At the r²SCAN ΔSCF on HSE06 geometries level, a Si atom (bonded to 3 Si at 2.36 to 2.60 Å and 1 Ge at 2.41 Å; 2.1 Å from the defect's centre; 0.5 Å into the Si from the interface) at a Ge vacancy (charge -2; 0.7 Å into the Si0.5Ge0.5 from the interface) in a stack of epi-Si0.5Ge0.5 on (001) Si with no strain relaxation (remark: atoms' shifts narrowly missed their lab check; one small model of the interface; the frozen core made Si's shifts 12% too large in test molecules) shows a core-level Si 2p binding-energy shift (relative to the same atom without the defect) of -0.76 eV.

At the r²SCAN level, asymmetric Σ75 boundary between bcc Mo grains with (3 -4 0) and (2 -11 10) boundary planes, misorientation 52.2°, with an interstitial S atom (site at rank 67 of 93 in descending stability according to a machine-learned interatomic potential, solute atoms per area 0.67 nm⁻²) shows a shortest S-Mo distance of 2.29 Å, a Bader charge of the S solute of -1.17 e and a Voronoi volume of the S solute of 13.9 Å³.

At the rev-vdW-DF2//r²SCAN+rVV10 level, the reaction Zr* + 4 F* + 4 C2H6(g) → Zr vacancy + Zr(C2H5)4(g) + 4 HF(g) at a top Zr atom (originally bonded to 6 F; already out on the surface, 6.4 Å from its lattice site) on fluorinated monoclinic ZrO2(-111), with 18.0 F per nm² (in a rebuilt form of the surface, 1.33 nm² cell) (remark: r2SCAN+rVV10 missed its lab check on which materials etch; the surface has many rebuilt forms, and lower ones may exist; the surface is metastable, as it has a lower form) shows an overall reaction energy per atom removed of 12.10 eV.

According to G0W0@ωB97X-D3(BJ)//ωB97X-D3(BJ), gaseous MoCl2(OMe) (name: dichloro(methoxo)molybdenum) (remark: not checked against measurements) has a binding energy of occupied level 1 (counted from the highest, with levels of like energy grouped) of 8.8 eV, a binding energy of occupied level 2 (counted from the highest, with levels of like energy grouped) of 8.9 eV, a binding energy of occupied level 3 (counted from the highest, with levels of like energy grouped) of 9.3 eV, a binding energy of occupied level 4 (counted from the highest, with levels of like energy grouped) of 11.4 eV, a binding energy of occupied level 5 (counted from the highest, with levels of like energy grouped) of 11.8 eV and a binding energy of occupied level 6 (counted from the highest, with levels of like energy grouped) of 11.9 eV.

At the HSE06 level, an O monovacancy near the interface of Al2O3-capped, As-terminated In0.5Ga0.5As(001) (5.2 Å into amorphous Al2O3 from interface 1, the upper As-terminated In0.5Ga0.5As(001) face against Al2O3, site bonded to 3 Al) (remark: one site in one model; one charge is only metastable; the glass itself may hold the carrier; this method missed its lab check) shows a transition level above valence band of In0.5Ga0.5As (+1/0) of 0.82 eV, a transition level below conduction band of In0.5Ga0.5As (+1/0) of -0.30 eV and a transition level below conduction band of amorphous Al2O3 (+1/0) of 0.76 eV.

At the RPBE//rev-vdW-DF2 level, Al(CH3)3 adsorbed on Al/Sc-terminated Al3Sc(111) precovered with 2.5 (MeCp) per nm² (2.03 nm² cell) (remark: the same calculation in rev-vdW-DF2 missed its lab check on clean surfaces; the surface itself rearranges; may include a further rebuilding of the surface; the clean surface's cell may differ in width; it binds differently on the clean surface) shows a change in adsorption energy from the clean surface (positive if weaker) of 0.37 eV.

At the PBEsol level, orthorhombic (oIII, Pca2_1) ZrO2 with 3.12% of its oxygen sites left vacant without charge compensation ((111) film at 0% biaxial strain, Zr32O62 cell, lowest unconstrained path found for polarization reversal in 32 formula units) (remark: not checked against measurements; a path that begins at a vacancy wasn't tried) shows a switching barrier of 43.6 meV per formula unit.

At the HSE06 on r²SCAN geometries level, an O atom (bonded to 2 Ga and 2 Zn; 3.96 Å from the defect) at interstitial H (charge +1; as a hydroxyl; nearest metals In at 2.5 Å, Zn at 2.5 Å, Zn at 2.8 Å, In at 2.9 Å and In at 3.0 Å) in amorphous In-Ga-Zn oxide (In:Ga:Zn = 3:2:1) (remark: such values missed their lab check; a learned potential made the glass) shows a quadrupole coupling C_Q of ¹⁷O of 3.26 MHz.

At the r²SCAN ΔSCF on r²SCAN+rVV10 geometries level, a C atom (bonded to 2 C and O) of intact adsorbed acetylacetone (enol) on (100)-oriented Si0.5Ge0.5 with a bare surface (tilted dimers, p(2×2) superstructure) (surface coverage 0.82 nm⁻²) (remark: not checked against measurements; one random arrangement of the alloy; less sure, as electrons probably drifted into a level that the hole pulls down) shows a core-level C 1s binding-energy shift (relative to C bonded to O and 2 C in gaseous Hacac, 1.31, 1.38 and 1.49 Å from its heavy neighbours) of -2.00 eV and a final-state (screening) part of the C 1s shift (relative to C bonded to O and 2 C in gaseous Hacac, 1.31, 1.38 and 1.49 Å from its heavy neighbours) of -2.00 eV.

According to transition-state theory on RPBE//r²SCAN+rVV10, the reaction O-H* + AlMe2(OiPr) → O-AlMe(OiPr)* + CH4 (first ligand exchange) on hydroxylated m-ZrO2(-111) (4.5 bridging OH nm⁻²) (simulation box cross-sectional area: 1.33 nm2) (remark: r2SCAN+rVV10 missed its lab check on barriers) has a log10 of the rate constant of crossing the barrier in s⁻¹ (from the adsorbed state, 100 °C) of 6.9, a log10 of the rate constant of crossing the barrier in s⁻¹ (from the adsorbed state, 200 °C) of 8.2, a log10 of the rate constant of crossing the barrier in s⁻¹ (from the adsorbed state, 300 °C) of 9.1 and a log10 of the rate constant of crossing the barrier in s⁻¹ (from the adsorbed state, 400 °C) of 9.7.

According to rev-vdW-DF2, the surface step Hf(NH2)F3* + H* → Hf(NH2)F2* + HF* on the Hf/N-terminated (100) face of HfN (remark: this method missed its lab check; a lower path, on which other bonds change too, may exist; freeing the products takes more than this barrier; a much lower path may exist; the saddle is mainly another motion than the bond's breaking; a reactant or product has no intact minimum) has an activation barrier from the separately adsorbed reactants of 3.08 eV.

At the r²SCAN+rVV10 level, a C atom (in C4H12NSi; bonded to 3 H and Si; one of 2 alike) of reacted SiMe3(NMe2) (split into C4H12NSi (on C) and CH3 (on C)) on bare diamond(100), with symmetric dimers (2×1) (coverage 0.99 per nm²) (remark: other products may be lower) shows a bond length C-H of 1.09 Å, a bond length C-Si of 1.88 Å and a height above the adsorbate-free surface's top heavy atom of 3.2 Å.